Computed values

1. Zn4N [Pm-3m]: PET-OMAD-S (machine-learned potential) cell volume per atom 13.7 A^3/atom
2. Ba3Ga4Si2 [C2/m]: SevenNet-l3i5 (machine-learned potential) cell volume per atom 28.1 A^3/atom
3. SbAlBr6 [C2/m]: vdW-DF-C09 cell volume per atom 32.4 A^3/atom
4. Au3Cu7 [C2/m]: EAM (force field) cell volume per atom 13.5 A^3/atom
5. CuAl2S3I [Cm]: DFT-PBEsol cell volume per atom 21.7 A^3/atom
6. ScTi2Mn3 [P4/mmm]: SevenNet-l3i5 (machine-learned potential) cell volume per atom 14.3 A^3/atom
7. AgSnBi [P4_2/mmc]: DFT (r2SCAN) cell volume per atom 27.4 A^3/atom
8. KNaPH [P3m1], +3% uniaxial strain along [11-20]: AM05 cell volume per atom 23.5 A^3/atom